{"formula": "barium hafnium nitride BaHf3N4", "sg": "P6_3/mmc", "case": "carbon atom occupying a nitrogen lattice site (C_N) (3-fold site), 1 out of 24", "xc": "PBEsol", "density of states within about 0.4 eV of the Fermi level [states/eV per atom]": 0.246}
{"formula": "bismuth aluminum oxide BiAlO3", "sg": "Pcca", "xc": "DSH", "remark": "doubtful: the k-points may have missed a band edge, or a crossing of bands", "computed band gap [eV]": 4.30}
{"formula": "hafnium zirconium tantalum silicide Hf2ZrTaSi2", "sg": "Fmm2", "case": "(110) surface, 4.5 Å thick layer", "xc": "r2SCAN", "work function [eV]": 3.75}
{"formula": "Zn3Al intermetallic", "sg": "I4/mmm", "xc": "HISS", "density of states within about 0.4 eV of the Fermi level [states/eV per atom]": 0.277}